Calculated properties

When a phosphorus substitutional on aluminum in tetragonal Al2SbAs (P-4m2, no. 115) (alloy with ordered site occupancies) is calculated with r2SCAN+rVV10, the Bader charge of the P atom (defect charge +2) is -0.33 e, the Bader charge of the P atom (defect charge +1) is -0.25 e and the Bader charge of the P atom (defect charge 0) is -0.19 e.